Q: What does MACE-MPA-0 (machine-learned potential) give for orthorhombic GeZr<sub>2</sub>O<sub>6</sub> (No. 71) (at 4 gigapascals)?
A: The volume is 11 Å^3/atom.

Q: What does PET-MAD-S 1.6+D3(BJ) (machine-learned potential) give for Li2BrCl (Imma)?
A: The volume is 18 Å^3/atom.

Task: estimate the DFT-PBE result for orthorhombic InGaPSb (No. 25) ((100) in-plane biaxial strain of +2.4%).
Answer: volume 29 Å^3/atom

Q: What does DFT-PBE give for orthorhombic Pd<sub>3</sub>Zn<sub>3</sub>Al<sub>2</sub> (No. 25) (at 3 gigapascals)?
A: The volume is 14 Å^3/atom.